First-principles data

crystal	symmetry	case	functional	result	experiment
HfN2SiV4	P-6m2	-	r2SCAN	ρ_calc 7.519 g/cm^3; average nearest-neighbor distance 2.184 Å; a 2.933 Å; c 13.00 Å; average distance from the V site to its 3 nearest neighbors 2.009 Å	-
vanadium rhenium silicide V3Re4Si	Pmmm	-	r2SCAN	ρ_calc 14.11 g/cm^3; average nearest-neighbor distance 2.597 Å; a 3.023 Å; b-axis length 4.237 Å; c 8.504 Å; average distance from the Re site to the atoms in its nearest-neighbour shell 2.669 Å	-
magnesium bismuth oxide MgBi2O6	C2/m	-	r2SCAN	ρ_calc 8.261 g/cm^3; average nearest-neighbor distance 2.075 Å; a 12.34 Å; b-axis length 3.514 Å; c 5.484 Å; β angle of the conventional unit cell 114.4 °	-
Zn3P2O8	Cmce	-	r2SCAN	ρ_calc 4.403 g/cm^3; average nearest-neighbor distance 1.622 Å; a 6.144 Å; b-axis length 13.39 Å; c 7.080 Å; average distance from the Zn site to its 6 nearest neighbors 2.282 Å	Zn3P2O8 (monoclinic): density 4 g/cm³ (288 K)
In2SnF6	Fm-3m	-	r2SCAN	ρ_calc 4.766 g/cm^3; average nearest-neighbor distance 2.222 Å; a 8.637 Å; average distance from the In site to its 12 nearest neighbors 3.059 Å	-
strontium scandium sulfide SrScS2	Imma	C2/m order	r2SCAN	ρ_calc 3.691 g/cm^3; average nearest-neighbor distance 2.737 Å; a 7.888 Å; b-axis length 11.23 Å; c 7.993 Å	-
Ba-Pd compound Ba4Pd	Pm-3m	-	r2SCAN	ρ_calc 4.081 g/cm^3; average nearest-neighbor distance 3.486 Å; a 6.438 Å; average distance from the Pd site to its 6 nearest neighbors 3.219 Å	-
magnesium zinc sulfide MgZn2S3	I-4m2	-	PBEsol	ρ_calc 3.424 g/cm^3; average nearest-neighbor distance 2.348 Å; a 3.849 Å; c 16.44 Å; average distance from the S site to its 4 nearest neighbors 2.363 Å	-
Zr-Ni-Cd compound ZrNi2Cd5	I4/mmm	-	r2SCAN	ρ_calc 8.927 g/cm^3; average nearest-neighbor distance 2.735 Å; a 4.569 Å; c 13.73 Å; average distance from the Cd site to the atoms in its nearest-neighbour shell 3.002 Å	-
AlAs2In2P	Pm	-	r2SCAN	ρ_calc 4.730 g/cm^3; average nearest-neighbor distance 2.502 Å; a 7.212 Å; b-axis length 4.164 Å; c 10.23 Å; β angle of the conventional unit cell 90.02 °	-
vanadium chromium gallium boride VCr2GaB4	Pmmm	-	r2SCAN	ρ_calc 6.359 g/cm^3; average nearest-neighbor distance 1.960 Å; a 2.944 Å; b-axis length 2.955 Å	-
Bi2Te3-type In2Te3	R-3m	-	r2SCAN+D3(BJ)	ρ_calc 6.595 g/cm^3; average nearest-neighbor distance 2.931 Å; a 4.268 Å; c 29.33 Å; minimum pair distance r_min around In sites 2.878 Å	a = 4.27, c = 29.65 Å (tetradymite type, high-pressure phase); In2Te3 (β, sphalerite, F-43m): density 5.73 g/cm³
rock-salt NSc	Fm-3m	-	PBEsol	ρ_calc 4.377 g/cm^3; average nearest-neighbor distance 2.236 Å; a 4.473 Å; average distance from the Sc site to its 6 nearest neighbors 2.236 Å	density 4.34 g/cm³ (NaCl type, 298 K), a = 4.502 Å (rocksalt)
Cu3GeP6Si2	C2	-	r2SCAN	ρ_calc 3.911 g/cm^3; average nearest-neighbor distance 2.262 Å; a 12.33 Å; b-axis length 5.046 Å; c 7.553 Å; β angle of the conventional unit cell 114.1 °	-
Zr-Mg compound Zr4Mg	C2/m	-	r2SCAN	ρ_calc 5.619 g/cm^3; average nearest-neighbor distance 3.103 Å; a 10.92 Å; b-axis length 3.242 Å; c 7.824 Å; β angle of the conventional unit cell 123.8 °	-
CsNa2As	Fm-3m	-	PBEsol	ρ_calc 3.743 g/cm^3; average nearest-neighbor distance 3.319 Å; a 7.665 Å; average distance from the As site to its 8 nearest neighbors 3.319 Å	-